Simulation summary

compound, case, method, remark, base-10 logarithm of the zero-point-corrected forward rate in s⁻¹ at 125 °C, base-10 logarithm of the zero-point-corrected forward rate in s⁻¹ at 400 °C, "log10 k_−1 (k_−1 in s⁻¹, reverse step, ZPE-corrected) at 125 °C", "log10 k_−1 (k_−1 in s⁻¹, reverse step, ZPE-corrected) at 400 °C"
an O vacancy near the interface of SiO2 on Si(001) (model 2), "1.4 Å into the Si from interface 1, total charge 0, reaction: Si-Si + H2O → Si-OH + H-Si", RPBE + transition-state theory with a kT/h prefactor, one path at one site in one model; may include a change elsewhere in the stack; not checked against measurements, -1.4, 4.7, -1.9, 4.4
Si dangling bond with three C back bonds near the interface of SiO2 on 4H-SiC{0001} polar faces, "0.8 Å into the 4H-SiC from interface 1, the Si face, (0001), of 4H-SiC against SiO2, total charge 0, reaction: Si-H + NH3 → Si-NH2 + H2", HISS + transition-state theory with a kT/h prefactor, "one path at one site in one model; the bonds that change differ from those named; more than one step, with one saddle converged; not checked against measurements", -11.0, -1.0, -10.6, -0.7
Si dangling bond (two Si and one O back bonds) near the interface of HfO2 on Si(001) with a SiO2 interlayer, "0.6 Å into the Si from interface 1, the upper (001) face of Si against SiO2, total charge 0, reaction: Si-H + H′2 → Si-H′ + HH′", r2SCAN + transition-state theory with a kT/h prefactor, "one path at one site in one model; more than one step, with one saddle converged; the same calculation in HSE06 missed its lab check", -8.9, 0.2, -15.8, -3.9